r²SCAN+U run on MgMnF5 (space group P-1) finished: constant-volume specific heat capacity at 298 K = 0.820 kJ/(kg K)
r²SCAN run on Li8CeO6 (space group R-3) finished: constant-volume specific heat capacity at 298 K = 0.959 kJ/(kg K)
r²SCAN run on Ag2MgGeS4 (space group Pmn21) finished: constant-volume specific heat capacity at 298 K = 0.410 kJ/(kg K)
r²SCAN run on LaPO4 (space group Cmcm) finished: constant-volume specific heat capacity at 298 K = 0.436 kJ/(kg K)